DFT results

| Crystal | System | Theory | Remark | Ga 2p3/2 binding energy shift relative to the substrate peak [eV] | Initial-state contribution to the Ga 2p3/2 core-level shift relative to the substrate peak [eV] | Relaxation contribution to the Ga 2p3/2 chemical shift with respect to the substrate peak [eV] |
|---|---|---|---|---|---|---|
| amorphous InGaZnO4 with 6.9 OH per nm² | Ga atom (in C2H6GaO; bonded to O and C, and to 2 O of the surface) of the adsorbed product of the step O-GaEt2* + H2O → O-GaEt(OH)* + C2H6 (earlier: GaEt3 binds at O-H and loses Et as C2H6), coverage 0.86 per nm² | r2SCAN ΔSCF on r2SCAN+rVV10 geometries | its lab check passed, but had no case like this; one small patch, and a learned potential made the glass; the surface is metastable, as it has a lower form; the product may have lower forms | 0.29 | 0.04 | 0.25 |